Computed values

Within HSE06, on the structure from r2SCANh, of the electrons alone, at long wavelengths, LaCdGaTiO6 (Pc, monoclinic) is found to have a n (HSE06) of 2.195 and a birefringence Δn calculated with HSE06 of 0.024.

Within HSE06, on the structure from r2SCANh, of the electrons alone, at long wavelengths, Cu6Cr3RhMo4O24 (R-3, rhombohedral) is found to have a n (HSE06) of 2.732 and a birefringence Δn calculated with HSE06 of 0.039.